First-principles data

OFR2 predicts that a neutral ruthenium antisite on the silicon site (RuSi) (site 3 of 3) in Ru3PtPd2Si3 (Pm, No. 6) (36-atom cell) has a density of states within about 0.4 eV of the Fermi level of 0.708 states/eV per atom. vdW-DF gives NbWS3Se (P1) a density of states within about 0.4 eV of the Fermi level of 0.469 states/eV per atom. SevenNet-0 (machine-learned potential) predicts that a neutral vacant fluorine site (VF) in NbGaF6 (P312, No. 149) (24-atom cell, from the pure elements) has a formation energy of 3.89 eV. PBEsol gives V2Fe (P-3m1, No. 164) a bulk modulus of 243 GPa. PBEsol gives BaMn2PAs (I4mm, No. 107) a spin polarisation near the Fermi level of -28.19 % and a largest spin moment on one atom of 1.552 μB. PBEsol gives N substituting for O (6-fold site) in Ca6TaO8 (I4/mmm) (1 in 16) a density of states within about 0.4 eV of the Fermi level of 0.242 states/eV per atom. r2SCAN+D3(BJ) predicts that a neutral vacant hydrogen site (VH) (6-fold site) in a sheet of LaH2Cl (72-atom cell, from the pure elements) has a formation energy of 1.16 eV. PBEsol gives a gallium-for-indium substitution (GaIn) (3-fold site) in Ba3In5 (P63/mmc, No. 194) (1 in 20) a density of states within about 0.4 eV of the Fermi level of 0.556 states/eV per atom. BLYP gives Ga5Al2Sb7 (I-4m2, No. 119) (remark: doubtful: it includes the strain energy of another functional's geometry) a formation energy of -0.23 eV/atom. PBEsol gives a neutral vacant molybdenum site (VMo) (site 4 of 4) in Mo5Cr3N8 (Pmm2, No. 25) (32-atom cell) a density of states within about 0.4 eV of the Fermi level of 0.506 states/eV per atom, a spin polarisation near the Fermi level of 4.16 %, a net spin moment of the cell of 2.857 μB and a largest spin moment on one atom of 1.133 μB. r2SCAN+rVV10 predicts that CrZrTaC3 (Imm2, No. 44) has a formation energy of -0.55 eV/atom. PBEsol predicts that a sulfur-for-selenium substitution (SSe) (site 1 of 2) in Tl2Hg3Se4 (C2/c, No. 15) (1 in 16) has a substitution energy of 0.04 eV. PBEsol gives ScZrRuCo (F-43m, No. 216) a calculated band gap of 0.00 eV. r²SCAN predicts that β1-Ni3Si (311) (4.2 Å film) has a work function of 4.90 eV. PBEsol predicts that the (0001) surface of Sn2Se3 (R-3c) (6.5 Å film) has an ionization energy of 5.01 eV. r2SCAN+rVV10+SOC predicts that Pb4CdS5 (I4) has a calculated band gap of 0.79 eV.